Task: estimate the r²SCAN result for hcp Ru(101̄1) (t_film = 4.1 Å).
Answer: calculated band gap 0.00 eV
Experimentally, bulk Ru (hexagonal, P63/mmc) has a band gap of 0 eV (a metal, no gap).

Q: What does r2SCAN+SOC give for the (11-20) surface of VWTaC3 [P3m1] (9.2 Å film)?
A: The surface energy is 2.79 J/m².

Q: What does HISS give for chalcopyrite AgGaTe₂?
A: The calculated widest gap near the Fermi level is 1.523 eV and the calculated gap between filled and empty levels is 1.523 eV.
When AgGaTe2 (I-42d) is measured, the band gap is 1.32 eV (chalcopyrite, 298 K, direct).

Q: What does r²SCAN give for Cu₂CdSiSe₃Te [Cm]?
A: The volume is 23.8 Å³ per atom.

Task: estimate the r2SCANh result for Ga3AlN2P2 [Amm2].
Answer: calculated widest gap near the Fermi level 0.418 eV and calculated gap between filled and empty levels 0.418 eV

Q: What does r2SCAN+rVV10 give for nitrogen incorporated on the phosphorus sublattice in LiMnPO₅ [P1̄] (substitution level 1/4)?
A: The net spin moment of the cell is 0.000 μB and the largest spin moment on one atom is 2.403 μB.

Task: estimate the PBEsol result for a neutral missing scandium atom (site 1 of 2) in Y₂ScInN₄ [C2/m] (supercell size: 32 atoms, reference: pure elements).
Answer: formation energy 9.12 eV

Task: estimate the WC result for BaSrAl4S4Se4 [C222].
Answer: calculated band gap 3.45 eV

Q: What does TASK give for RbKMn2F6 [I-42m] (remark: not the ground state)?
A: The largest spin moment on one atom is 4.705 μB.

Q: What does HSE06 give for the (100) surface of SrRh2As2 [I4/mmm] (4.0 Å film) (remark: doubtful: it includes the strain energy of another functional's geometry)?
A: The surface energy is 1.01 J/m².

Task: estimate the PBEsol result for Y₂IrNi(010) [P2₁/m] (t_film = 6.1 Å).
Answer: work function 3.60 eV

Q: What does SevenNet-l3i5 (machine-learned potential) give for ScZnIn [P6̄2m]?
A: The lowest optical phonon at the zone centre (negative if imaginary) is 55.83 cm⁻¹.

Task: estimate the HISS result for Pb substituting for Sn in Nb6FeSn2 [P31m] (1 in 6).
Answer: density of states within about 0.4 eV of the Fermi level 0.420 states/eV per atom

Task: estimate the HSE06 result for HfZr₂CN₂ [I4/mmm].
Answer: density of states within about 0.2 eV of the Fermi level 0.214 states/eV per atom

Task: estimate the HSE06 result for silicon incorporated on the tin sublattice (site 1 of 2) in Ni₆AuIn₃Sn₂ [Pmm2] (substitution level 1/4).
Answer: density of states within about 0.4 eV of the Fermi level 0.410 states/eV per atom

Q: What does r²SCAN give for ordered Ga₀.₂Al₀.₈N [I4̄] (remark: doubtful)?
A: The electron effective mass is 0.38 electron masses.